Simulation summary

(1̄11) surface of β-ZrF₄, reaction Zr* + 4 F* + 3 H(Me2amd)(g) → Zr vacancy + ZrF(Me2amd)3(g) + 3 HF(g) (Me2amd = N,N'-dimethylacetamidinate) at a top Zr atom (originally bonded to 6 F), 1.80 nm² surface cell
functional: RPBE//r2SCAN+rVV10
remark: r2SCAN+rVV10 missed its lab check on which materials etch
overall ΔE per removed atom: 3.13 eV